crystal & space group & system & functional & mean separation of the defect's nitrogen atom from 2 neighbouring carbon atoms [Å] \\
\hline
carbon (C) & Fd-3m, No. 227 & N_C-Sn_C complex, charge 0, Cs symmetry & RPBE at r2SCAN's lattice & 1.410 \\